Computed values

Si2CN4 (P63/m), element: C; BSE on r²SCAN; BSE depth of the lowest-energy C K-edge XAS peak below the CBM: 3.8 eV; C K-edge XLD: 17.30 Mb